Simulation summary

DFT-PBEsol run on indium gallium zinc oxide (ZnInGaO4) in R3m, Ga(Zn) (q = 0) center, 28-atom simulation cell finished: computed largest gap near E_F = 1.255 eV, computed E_LUMO − E_HOMO = 0.000 eV; vs lab value: undoped ZnInGaO4 (R-3m): band gap 3.5 eV (single crystal)
DFT-PBE run on Hf5TiC6 in C2/m, (100) surface, 9.7 Å film (remark: doubtful: it includes the strain energy of another functional's geometry) finished: surface energy σ = 3.66 J/m²
DFT-PBE run on HgCo2Ti(110) surface in Fm-3m, 6.4 Å thick finished: average DOS within approximately ±0.2 eV of the Fermi level = 0.850 states/eV per atom
SevenNet-0 (machine-learned potential) run on breithauptite (nickel antimonide), V(Ni) (q = 0) center, Sb-rich limit, 48-atom supercell finished: E_f = -0.15 eV
optB88-vdW run on VGaC2(10-10) surface in P6_3mc, 5.7 Å thick (remark: doubtful: it includes the strain energy of another functional's geometry) finished: surface energy σ = 1.46 J/m²
DFT-r2SCAN run on NiSi in Pmmn, (010) surface, 6.5 Å film finished: average DOS within approximately ±0.2 eV of the Fermi level = 0.324 states/eV per atom
DFT-PBE run on sodium thioarsenate (Na3AsS4) in P-42_1c, (001) surface plane, 18.0 Å thick finished: surface energy σ = 0.24 J/m²
HSE06@PBE run on Si2Ge2H, 2D sheet, H → Cl in the outermost H layer finished: computed electronic band gap = 1.12 eV
PBE+D3(BJ) run on AlGaO3(11-20) surface in R3c, 9.7 Å thick finished: ionisation energy = 6.99 eV
DFT-PBEsol run on SnSiO4 in C2221, (110) surface, 5.1 Å film finished: surface energy σ = 0.38 J/m²
vdW-DF-cx run on Cu2Co3(001) surface in Immm, 19.0 Å thick finished: magnetization M = 0.96 Bohr magnetons per atom
DFT-PBE run on MnCoLuSi2(100) surface in I-4m2, 7.7 Å thick finished: surface energy σ = 2.03 J/m²
SevenNet-l3i5+D3(BJ) (machine-learned potential) run on ordered Mg0.5Zn0.5F2(100) surface in Cmmm, 6.7 Å thick finished: surface energy σ = 0.61 J/m²
AM05 run on Mg4Na4Sb3P in Cm finished: conduction-band effective mass = 0.11 m_0
DFT-PBEsol run on cobalt (Co), (001) slab, thickness ~14 Å, Ni replacing the outermost Co atoms finished: magnetization M = 1.38 Bohr magnetons per atom
r2SCAN+rVV10 run on Mg3SeO6 in R-3 finished: E_form = -2.18 eV atom⁻¹